First-principles data

compound  space group  case  method  remark  result
the reaction CH3CCHC* → CH2CCHC* + H* on Al/Ru-terminated RuAl(110)  -  -  harmonic transition-state theory on rev-vdW-DF2  this method missed its lab check on barriers  log10 of the forward rate constant in s⁻¹ (200 °C) 10.1; log10 of the forward rate constant in s⁻¹ (300 °C) 10.5; log10 of the forward rate constant in s⁻¹ (400 °C) 10.8; log10 of the backward rate constant in s⁻¹ (300 °C, per site at unit coverages) 8.2
HfO$_{2}$ in the tetragonal P42/nmc structure with Be replacing 3.12% of the cations, charge-balanced by vacancies on 1.56% of the O sites  -  clamped to the polar phase's (111) plane at -2% biaxial strain, in its own lowest orientation, one quasi-random Hf31BeO63 cell  DFT (PBEsol)  not checked against measurements; the tetragonal cell is distorted, and is tetragonal only on average  mean optical permittivity 5.06
α-Al2O3  R-3c  Mo on Al's site, charge -1, spin 1, about C3 symmetry, nucleus: Al with 6 O at 1.80 to 2.00 Å, 3.29 Å from the atom with the most spin, mean of 3 alike  DD-PBE0 on HSE06 geometries  the isotropic part lacks core polarization  isotropic ²⁷Al hyperfine coupling a 6.18 MHz; axial ²⁷Al hyperfine coupling b (A∥ = a + 2b) 0.62 MHz
BAs (F-43m) with Sn on 1.56% of the B sites (5.7×10²⁰ cm⁻³)  -  periodic array of neutral dopants, at the undoped r2SCAN lattice, no spin-orbit coupling  r2SCAN meta-GGA  not checked against measurements  band velocity relative to the undoped band's (corrected for the array's band folding, at the Fermi surface) 0.98; spectral weight kept by the unfolded band (at the Fermi surface) 81 %; share of the band on Sn (at the Fermi surface) 5.0 %; share of the band on the replaced atom before doping (at the Fermi surface) 0.7 %
monoclinic ZrO$_{2}$  -  Fe dopant on a Zr site, charge -2, spin 2, about C1 symmetry, nucleus: Fe with 6 O at 2.09 to 2.34 Å, part of the defect and with the most spin  HSE06 hybrid DFT  transition-metal guests' couplings missed their lab check; the orbital term is left out, and may be large  isotropic ⁵⁷Fe hyperfine coupling a -22.2 MHz; axial ⁵⁷Fe hyperfine coupling b (A∥ = a + 2b) 5.80 MHz
Ag at the (11-21)[1-100] symmetric tilt grain boundary in hcp Ru  -  substituting for Ru, 1.19 solute atoms per nm²  r2SCAN meta-GGA  -  shortest Ag-Ru distance 2.61 Å; Bader charge of the Ag solute -0.12 e; expansion normal to the boundary, relative to the clean one 0.02 Å
loss of one H atom from adsorbed CH$_{3}$OH to the Ir(111) surface, leaving CH$_{3}$O* and H*, at a CH$_{2}$CHCH$_{2}$ precoverage of 2.9 per nm²  -  1.03 nm² cell  RPBE//rev-vdW-DF2  the reactant is unbound in this method, so this means little  activation barrier from the adsorbed reactant 0.97 eV
indium zinc oxide (amorphous, 5 In per 1 Zn)  -  O atom (bonded to 3 In and 1 Zn; 3.97 Å from the defect) at an O vacancy holding one H (charge +1; as H on metal; the missing O was bonded to 4 In; nearest metals In at 2.1 Å, In at 2.2 Å, In at 2.2 Å, In at 2.4 Å and In at 3.8 Å)  HSE06 on r2SCAN geometries  such values missed their lab check; a learned potential made the glass; includes a lasting rearrangement of the glass  quadrupole coupling C_Q of ¹⁷O 3.04 MHz
hydroxylated hexagonal La$_{2}$O$_{3}$(0001) at a coverage of 10.0 OH per nm²  -  band of the bend of OH bonded to three La (the 3rd highest in wavenumber of 3 such; 2 modes per cell) at the reacting site before the step O-HfCl3* + H2O → O-HfCl2(OH)* + HCl (earlier: HfCl4 binds at O-H and loses Cl as HCl), 1.2 nm² cell  DFT (PBEsol)  such values missed their lab check in r2SCAN+rVV10; one of several forms of this termination; less sure, as it couples to atoms that were held  harmonic wavenumber (intensity-weighted mean) 614 cm-1
H-terminated Si(111) (one H per top-layer Si atom)  -  surface Si atom (bonded to 3 Si, and to Br of the adsorbate; 0.1 Å below the adsorbate-free surface's top heavy atom) beside reacted Br2 (split into 2 × Br (on Si)), coverage 0.87 per nm²  HSE06 ΔSCF on r2SCAN+rVV10 geometries  its lab check passed, but had no case like this; other products may be lower  core-level Si 2p3/2 binding energy (from the vacuum level of the adsorbate-free surface, calibrated to one measured line) 104.80 eV; core-level Si 2p3/2 binding-energy shift (relative to the substrate's own line) 0.74 eV
GaN(10$\bar{1}$0) with one NH$_{2}$ on each top Ga and one H on each top N, after adsorption of 8.1 HCl per nm²  -  reaction HCl(g) → HCl(surface, split or whole), 0.99 nm² cell  r2SCAN+rVV10  not checked against measurements  mean reaction energy (from zero up to this coverage) -1.48 eV; mean reaction energy (from 6.1 per nm² up to this coverage) -1.35 eV
indium zinc oxide (amorphous, 1 In per 2 Zn)  -  Zn atom (bonded to 4 O; 1.94 Å from the defect) at an O vacancy holding one H (charge +1; as H on metal; the missing O was bonded to 2 In and 2 Zn; nearest metals Zn at 1.9 Å, In at 2.0 Å, Zn at 2.3 Å, In at 2.4 Å and Zn at 3.3 Å)  r2SCAN meta-GGA  not checked against measurements; a learned potential made the glass; without the cell's charged background, about 0.2 eV higher per unit of positive charge; with the core hole its sign may differ  initial-state Zn 1s binding-energy shift (relative to its element's mean in the defect-free film) 0.47 eV; initial-state Zn 1s binding-energy shift (relative to the same atom without the defect) 0.06 eV